{"compound": "Bi₂Ba₂O₅", "space_group": "P2₁/c, #14", "system": "ε = +1.5% along [010], all other strain components zero", "method": "hybrid DFT (HSE06)", "calculated energy gap [eV]": 2.96}
{"compound": "ZrTi₃O", "space_group": "Pm3̄m, #221", "method": "DFT-PBEsol", "bulk modulus [GPa]": 150}
{"compound": "sodium metatantalate", "space_group": "Pnma, #62", "system": "under an applied pressure of 3 GPa", "method": "DFT (r2SCAN)", "conduction-band effective mass [mₑ]": 1.44}
{"compound": "MnP-type SnPd", "system": "[100] axis strained uniaxially by +0.75%", "method": "vdW-DF2", "DOS within ~0.2 eV of E_F [states/eV per atom]": 0.256}
{"compound": "GaCdIr₂", "space_group": "Fm3̄m, #225", "method": "DFT-PBEsol", "remark": "without LO-TO splitting", "highest Γ-point phonon frequency [1/cm]": 211}
{"compound": "Al₆CuIr₂Pt₃", "space_group": "Cmmm, #65", "method": "DFT (LDA)", "DOS within ~0.4 eV of E_F [states/eV per atom]": 0.267}
{"compound": "Mo₂TiHfSi₄", "space_group": "Pmm2, #25", "system": "under an applied pressure of 3 GPa", "method": "DFT (r2SCAN)", "average volume per atom [Å³/atom]": 15.1}
{"compound": "Mn₄WTa₅", "space_group": "P4/mmm, #123", "system": "under an applied pressure of 6 GPa", "method": "optB88-vdW", "calculated energy gap [eV]": 0.00}
{"compound": "Sn₂GeS₃", "space_group": "C2/c, #15", "method": "SevenNet-0 (machine-learned potential)", "formation energy [eV atom⁻¹]": -0.33}
{"compound": "ZnCr₅V₆", "space_group": "Immm, #71", "method": "hybrid DFT (HSE06)", "calculated energy gap [eV]": 0.00}
{"compound": "RhLi₂Cs₂O₄", "space_group": "Immm, #71", "system": "+2% isotropic strain within the (001) plane", "method": "DFT (r2SCAN)", "cell length a [Å]": 3.585, "unit-cell parameter b [Å]": 6.364, "unit-cell parameter c [Å]": 13.16, "D_calc [g/cm^3]": 4.940, "nearest-neighbor distance averaged over all atoms [Å]": 2.181, "min. Cs–1NN distance [Å]": 3.136}
{"compound": "Cs2Hg2Br2I3Cl", "space_group": "Pm", "system": "-1.6% uniaxial strain along [001]", "method": "RS-DDH", "calculated energy gap [eV]": 4.02}